First-principles data

## monoclinic Al3Ga3ScN7 [No. 8], Cd_{Al} defect (site 2 of 3), substituted fraction x = 1/9
SOGGA results
total spin moment ms of the cell: 0.999 Bohr magnetons
highest spin magnetic moment among all atomic sites: 0.259 Bohr magnetons